Q: What does PET-OMat-S (machine-learned potential) give for tetragonal IrAg2Ni [I4/mmm]?
A: The atomic volume is 15.2 Å3/atom.

Q: What does HSE give for rhombohedral CsRbSn2O3 [R-3m]?
A: The atomic volume is 25.5 Å3/atom.

Task: estimate the GGA-PBEsol result for LaY3Ag4O4 [I4mm] (-1% biaxial strain in the (100) plane).
Answer: atomic volume 18.2 Å3/atom

Q: What does r²SCAN give for Zr4Pt7Ge6 [Im-3m] (at 10 GPa)?
A: The atomic volume is 16.1 Å3/atom.